At the RPBE level, Ni grain boundary diffusion along the Σ9 (221)[1-10] symmetric tilt boundary in fcc Ag (remark: the same calculation in r2SCAN missed its lab check) shows a migration activation energy E_m of interstitial(cy) Ni parallel to [1-10] of 0.46 eV and a migration activation energy E_m of interstitial(cy) Ni parallel to [11-4] of 0.82 eV.